Simulation summary

SevenNet-0 (machine-learned potential) run on orthorhombic OsFeP₂ [Pmc2₁, orthorhombic] (remark: doubtful: it relaxed to a cell whose proportions differ from the given one's by over 8%) finished: heat of formation = -0.50 eV per atom
r²SCAN run on tetragonal YZrGe [I4/mmm, tetragonal] finished: heat of formation = -0.80 eV per atom
vdW-DF-C09 run on monoclinic Cs₂TaVCl₁₂ [P2/m, monoclinic] (remark: doubtful: it relaxed to a cell whose proportions differ from the given one's by over 8%) finished: heat of formation = -1.88 eV per atom
r²SCAN run on monoclinic CdMgHg₂S₃Se [Pm, monoclinic] finished: heat of formation = -0.68 eV per atom
LDA run on orthorhombic Cu₉AlIn₂ [Immm, orthorhombic] (remark: doubtful: it includes the strain energy of another functional's geometry) finished: heat of formation = -0.05 eV per atom
GGA-PBEsol run on trigonal Pt₇Ni₂ [P3̄1m, trigonal] finished: heat of formation = -0.03 eV per atom
SCAN+rVV10 run on cubic CoNiCuAl [F4̄3m, cubic] (remark: doubtful: it includes the strain energy of another functional's geometry) finished: heat of formation = -0.27 eV per atom
BLYP run on triclinic MoWRh₄ [P1̄, triclinic] (remark: doubtful: it includes the strain energy of another functional's geometry) finished: heat of formation = -0.19 eV per atom